Simulation summary

Within DFT (PBEsol), monoclinic Al3N6Sc2Y [P2/m] (remark: doubtful: the cell and its end members may not have kept one structure) is found to have an enthalpy of mixing ΔH_mix from the P2/m end members YSc5N6 and YAl5N6 of 151.1 meV per atom.